{"compound": "LiCdPTe4", "space_group": "I-4", "system": "-2.4% uniaxial strain along [110]", "method": "PET-OMat-S (machine-learned potential)", "energy difference ΔE with respect to the unstrained lattice [meV/atom]": 0.717, "axial stress under uniaxial loading (tensile positive) [GPa]": -0.266}